Crystal, Space group, Case, measured, Method, Result
Zn₄SSeTe₂, "P3m1, trigonal", -, -, PET-OMat-S (machine-learned potential), lowest optical phonon at the zone centre (negative if imaginary) 34.03 cm⁻¹
cubic gallium arsenide, -, +1.5% shear strain between [110] and [001], -, MACE-MPA-0 (machine-learned potential), lowest optical phonon at the zone centre (negative if imaginary) 246.4 cm⁻¹
LaSc₂S₄Br, "P4/mmm, tetragonal", +4.5% shear strain between [001] and [100], -, r2SCAN, lowest optical phonon at the zone centre (negative if imaginary) 25.42 cm⁻¹
1T-hafnium disulfide, "P3̄m1, trigonal", +1% uniaxial strain along [1-100], "unstrained HfS2 (CdI2 type, P-3m1): electronic permittivity = 6.2 (in the basal plane, 298 K, infrared reflectance); unstrained HfS2 (P-3m1): refractive index = 2.49", PBE+D3(BJ), lowest optical phonon at the zone centre (negative if imaginary) 150.1 cm⁻¹; mean electronic relative permittivity 8.917; long-wavelength refractive index (mean over directions) 2.986
TiPtAl₂, "Fm3̄m, cubic", -, -, PBEsol, lowest optical phonon at the zone centre (negative if imaginary) 143.4 cm⁻¹
ZrO2, P42/nmc, at 2.5 GPa, -, PBEsol, lowest optical phonon at the zone centre (negative if imaginary) 134.4 cm⁻¹
RbN₂, "I4/mmm, tetragonal", +1.5% biaxial strain in the (100) plane, -, PET-OMat-S (machine-learned potential), lowest optical phonon at the zone centre (negative if imaginary) 139.9 cm⁻¹
ReO3-type tungsten trioxide, -, +1.6% biaxial strain in the (110) plane, -, r2SCAN, lowest optical phonon at the zone centre (negative if imaginary) -351.6 cm⁻¹
L12 PdAu₃, "Pm3̄m, cubic", +1.5% uniaxial strain along [001], -, PBEsol, lowest optical phonon at the zone centre (negative if imaginary) 93.68 cm⁻¹
Ge₅HfN₈, "I4̄, tetragonal", -, -, PET-MAD-S 1.6 (machine-learned potential), lowest optical phonon at the zone centre (negative if imaginary) 80.77 cm⁻¹
zinc blende gallium nitride, -, +1.2% biaxial strain in the (110) plane, -, PET-OMat-S (machine-learned potential), lowest optical phonon at the zone centre (negative if imaginary) 490.9 cm⁻¹
Mg₂CdZnO₄, "P4/mmm, tetragonal", -0.5% biaxial strain in the (100) plane, -, MACE-MPA-0 (machine-learned potential), lowest optical phonon at the zone centre (negative if imaginary) 103.5 cm⁻¹